With r2SCAN+D3(BJ), we obtain for OsOI$_2$ (Immm, #71) (remark: without LO-TO splitting) a highest phonon wavenumber at q = 0 (without LO–TO splitting) of 774 cm^-1.

With optB88-vdW, we obtain for YSeI (Pmmn) (-2% biaxial strain in the (001) plane) a mean atomic volume of 34.8 Å^3/atom.

With PET-OMat-S (machine-learned potential), we obtain for the Hf-Zr-Ga-Al compound Hf$_2$ZrGa$_3$Al$_6$ (Fmmm, #69) (at 4 GPa) a lowest zone-center optical phonon frequency (negative if imaginary) of 72.75 cm^-1.

Calculations on TiSnS$_4$ (titanium tin sulfide) (I$\bar{4}$, #82) with GW (G0W0 from HSE06) yield a theoretical band-gap energy of 2.64 eV.

With r2SCAN meta-GGA, we obtain for Ti$_2$GeO (R3m, #160) a formation energy from the elements of -1.45 eV/atom.

Calculations on Ga$_3$Al$_4$As$_7$ (gallium aluminum arsenide) (R3m, #160) with r2SCAN meta-GGA yield a formation energy from the elements of -0.56 eV/atom.

With PET-MAD-S 1.6 (machine-learned potential), we obtain for CuGa$_3$As$_2$Se$_2$ (P$\bar{4}$m2, #115) a mean atomic volume of 22.4 Å^3/atom.

Calculations on Re$_2$GaC (rhenium gallium carbide) (R3m, #160) with HSE06 hybrid DFT yield a theoretical band-gap energy of 0.00 eV.